DFT results

According to r2SCAN+rVV10, Bi2AuLa (P4/nmm) has an electronic DOS at the Fermi energy of 0.37 per eV per atom.